At the r²SCAN level, ordered TiGe0.5Si1.5 (space group P4/mmm) shows a cell volume per atom of 14.6 Å³ per atom.